Formula; Case; Theory; Remark; Hf 4f7/2 relative binding energy (substrate line set to zero) [eV]
(001)-oriented monoclinic HfO2 after surface hydroxylation (7.6 × 10¹⁴ OH/cm² in bridging sites); "surface Hf atom (bonded to 6 O, and to O of the adsorbate; 1.1 Å below the adsorbate-free surface's top heavy atom; one of 2 alike) beside intact adsorbed CO2, surface concentration Γ = 0.95 nm⁻²"; HSE06 ΔSCF on r2SCAN+rVV10 geometries; "its lab check passed, but had no case like this; a bond of the surface opens; less sure for a transition metal in a compound"; 0.24